Calculated properties

transition state of the gas-phase silylation Mo(CH2CHCH2)Cp(CO)2 + SiH2Cl2 → Mo(SiHCl2)Cp(CO)2 + CH3CHCH2, on the S = 0 spin surface / ωB97X-D3(BJ) / length of the Mo-C bond being cleaved: 2.39 Å / Mo–C Mayer BO (bond being broken): 0.83 / length of the H-Si bond being cleaved: 1.77 Å / H–Si Mayer BO (bond being broken): 0.36 / Mo···Si separation in the nascent bond: 2.49 Å / Mayer bond order of the developing molybdenum–silicon bond: 0.73